We ran DFT-r2SCAN on NpS2 (Fm-3m) and found that its magnetisation μ_0M is 0.51 T.